Computed values

Crystal  Space group  System  Functional  Remark  Substitution energy E_sub [eV]
chalcopyrite copper aluminum disulfide  I-42d  Ge atom occupying an Al lattice site, site fraction 1/8  PET-OMat-S (machine-learned potential)  -  2.73
Pt5SSe5Te4  P3m1  Bi atom occupying a Se lattice site (site 2 of 5), site fraction 1/15  r2SCAN+rVV10  -  -0.01
Ni3CoGe2Si2  Amm2  Pt atom occupying a Co lattice site, site fraction 1/4  r²SCAN  -  -0.47
CuBi  -  Ge substituting for Bi (11-fold site) in a sheet, 1 in 16  r2SCAN+SOC  doubtful: it includes the strain energy of another functional's geometry  0.45
A15 NiV3  -  Mo atom occupying a vanadium lattice site, site fraction 1/24  r²SCAN  -  0.36
AlTi3C  R-3m  Br atom occupying a C lattice site, site fraction 1/7  HSE  -  5.43
A15 AuV3  -  Zn atom occupying an Au lattice site, site fraction 1/8  GGA-PBEsol  -  0.11
Sn5Nb  Pmma  vanadium atom occupying a Nb lattice site, site fraction 1/4  GGA-PBEsol  -  0.44
AgZr2Se4  I41/amd  Sb atom occupying an Ag lattice site, site fraction 1/4  r²SCAN  -  2.54
ferroelectric lithium niobate  R3c  La atom occupying a Nb lattice site, site fraction 1/8  HSE  -  4.82
Mn3RuS6  R-3  Zn atom occupying a Mn lattice site (site 1 of 2), site fraction 1/9  WC  not the ground state; doubtful: it includes the strain energy of another functional's geometry  0.29
Ti3Ru2Cu  P4/mmm  Pd substituting for Cu, 1 in 4  HSE  -  -1.32